interfacial Si vacancy (V_Si) at SiO₂/Si(001), model 3, 4.8 Å into the Si from interface 2, at a site bonded to 4 Si
functional: HSE06
remark: one site in one model; one charge is only metastable; a nearby site is lower; a lower state of another sort isn't counted; not converged with the cell's size; this method missed its lab check
vertical level above valence band of Si (charge +2 to +1): -0.07 eV
relaxation energy after the vertical transition (charge +2 to +1): 0.14 eV
mass-weighted displacement ΔQ between the charge states (+2/+1): 2.0 amu^½ Å